Computed values

With PET-MAD-S 1.6 (machine-learned potential), we obtain for a neutral Sc-site vacancy (V_Sc) in Al₃MoSc₂ (R3̄m) (24-atom cell, from the pure elements) a formation energy of 3.28 eV. With PBEsol, we obtain for La2YIn3Se5S (P1) (remark: doubtful) an electron effective mass of 0.82 electron masses. Calculations on Ag₂Ba₄N (P2₁/m) with PBEsol yield a density of states within about 0.4 eV of the Fermi level of 0.672 states/eV per atom, a shear modulus (Hill average) of 5.91 GPa, a Young's modulus (Hill average) of 15.68 GPa, a Poisson's ratio (Hill average) of 0.327, a longitudinal speed of sound in a polycrystal of 2.149 km/s and a transverse speed of sound in a polycrystal of 1.090 km/s. Calculations on an As dopant on a Sb site (As_Sb) (site 1 of 3) in hexagonal Sb₂Te (1 in 24) with rVV10 yield a substitution energy of 0.12 eV. Calculations on the (010) surface of SrTiO3 (P21/m) (3.8 Å film) with TM (remark: doubtful: it includes the strain energy of another functional's geometry) yield a surface energy of 0.82 J/m². With HISS, we obtain for NbCo (Pnma) a calculated band gap of 0.00 eV. With PET-OMat-S (machine-learned potential), we obtain for ordered BaSe₀.₅Te₀.₅ (P4/mmm) a volume of 41.1 Å³ per atom. With HSE06, we obtain for an Al dopant on a Cd site (Al_Cd) (next to 1 S, 1 Se and 2 Te) in ordered CdS₀.₂₅Se₀.₅Te₀.₂₅ (Pma2) (1 in 16) a calculated widest gap near the Fermi level of 1.315 eV and a calculated gap between filled and empty levels of 0.000 eV. With LDA, we obtain for a neutral Y-site vacancy (V_Y) in CuMg₂Y₂ (C2/c) (30-atom cell) a density of states within about 0.4 eV of the Fermi level of 0.851 states/eV per atom. Calculations on I₆InSr₂Tl (R3) with LDA yield a calculated widest gap near the Fermi level of 3.147 eV and a calculated gap between filled and empty levels of 3.147 eV. Calculations on Cu₂PdSc₈ (C2/m) with r2SCAN yield a density of states within about 0.4 eV of the Fermi level of 0.855 states/eV per atom. Calculations on CuF₆Pt (R3̄) with r2SCAN yield a density of states within about 0.4 eV of the Fermi level of 0.345 states/eV per atom, a spin polarisation near the Fermi level of -99.89 % and a largest spin moment on one atom of 0.793 μB. With MS-PBEl, we obtain for O substituting for C (site 2 of 8) in TaNbC2 (R3m) (4.17% O) a density of states within about 0.4 eV of the Fermi level of 0.321 states/eV per atom. Calculations on MgZn2S3 (I-4m2) with r2SCAN yield a lattice constant a of 3.869 Å and a lattice constant c of 16.46 Å. Calculations on Au₃Sc (Pmmn) with PET-MAD-S 1.6 (machine-learned potential) yield a formation energy of -0.68 eV per atom. With PBEsol, we obtain for CsLuTe₂ (P6₃/mmc) an electron effective mass of 0.40 electron masses. Calculations on AlHf₂Ni₂Sb (I4̄2d) with PET-OMat-S (machine-learned potential) yield a shear modulus (Hill average) of 79.36 GPa, a Young's modulus (Hill average) of 196.9 GPa, an elastic constant C11 of 250.6 GPa, an elastic constant C12 of 67.19 GPa, an elastic constant C13 of 64.63 GPa and an elastic constant C33 of 245.3 GPa. Calculations on HfRh₃Ta₂Zn₆ (Cmm2) with HSE06 yield a volume of 15.3 Å³ per atom. With r2SCAN+rVV10, we obtain for the (110) surface plane of Co₂NiRb₂S₄ (Fmmm) (4.9 Å film) a magnetic moment of 0.44 μB per atom. Calculations on neutral interstitial Ir (Irᵢ) in AsIrTe (P2₁/c) (24-atom cell, from the pure elements) with optB88-vdW (remark: doubtful: it includes the strain energy of another functional's geometry) yield a formation energy of 3.99 eV. Calculations on the (112̄0) surface plane of Cu₅Ni (P3̄m1) (3.8 Å film) with PBEsol yield a surface energy of 2.08 J/m². With r2SCAN+SOC, we obtain for the (010) surface plane of BPt₂ (Pnnm) (8.4 Å film) a work function of 5.04 eV. With PET-MAD-S 1.6 (machine-learned potential), we obtain for a Sn dopant on a Ga site (Sn_Ga) in GaRu₄Ti₅ (P4/mmm) (1 in 4) a substitution energy of 1.14 eV. Calculations on the (100) surface of Cs2CdAsH (P21/m) (7.2 Å film) with N12-SX yield an ionization energy of 2.27 eV.